At the DFT (PBE) level, Cd₂ZnHgS₂Se₂ in Pm (1/1 SL) shows a formation energy of -0.5 eV per atom.

According to DFT (PBEsol), K₂SnGeSb₂ in P3m1 (1/1 SL) has a formation energy of -0.3 eV per atom.

At the DFT (r2SCAN) level, Cd₃HgSe₂Te₂ in P3m1 (remark: doubtful: it includes the strain energy of another functional's geometry) shows a formation energy of -0.5 eV per atom.

At the SevenNet-0 (machine-learned potential) level, ordered InP₀.₅Sb₀.₅ in R3m shows a formation energy of -0.1 eV per atom.

According to DFT-LDA, SnGeSeTe in P4mm (remark: doubtful: it includes the strain energy of another functional's geometry) has a formation energy of -0.2 eV per atom.

At the DFT (PBE) level, Cs₂TlInCl₆ in Fm-3m (1/1 SL) shows a formation energy of -1.5 eV per atom.

According to PET-OMat-S+D3(BJ) (machine-learned potential), ordered InI₀.₅Br₀.₅ in Amm2 (1/1 SL) has a formation energy of -0.8 eV per atom.

According to DFT (PBEsol), Yb2RbTlS2Se2 in R3m (2 + 2 superlattice) (remark: doubtful) has a formation energy of -1.4 eV per atom.

According to DFT (PBE), MnFeNi2Ge2 in P-6m2 (2 + 2 superlattice) has a formation energy of -0.2 eV per atom.

At the DFT-LDA level, a sheet of TaS2 (remark: doubtful: it includes the strain energy of another functional's geometry) shows a formation energy of -1.2 eV per atom.

According to DFT-LDA, MnFe3Ni3Co in Pmm2 (2 + 2 superlattice) (remark: doubtful: it includes the strain energy of another functional's geometry) has a formation energy of 0.1 eV per atom.

According to DFT (PBEsol), WRuIr2 in Pmm2 has a formation energy of -0.3 eV per atom.

According to DFT-LDA, TaWCN in P3m1 (2/2 SL) has a formation energy of -0.2 eV per atom.

At the DFT (PBE) level, NaLiNb₂O₆ in R3 (remark: doubtful: it includes the strain energy of another functional's geometry) shows a formation energy of -2.5 eV per atom.

At the MACE-MPA-0 (machine-learned potential) level, AlGaNP in Pm (3/3 SL) shows a formation energy of -0.5 eV per atom.

According to DFT-LDA, Fe₄NiPtB₆ in Amm2 (1/1 SL) (remark: doubtful: it includes the strain energy of another functional's geometry) has a formation energy of -0.3 eV per atom.